Computed values

Rb$_{2}$GeBr$_{2}$I$_{2}$ in #139 ((001) plane strained biaxially by -1%) was studied in LAK, where its mean atomic volume equals 39.7 A^3/atom.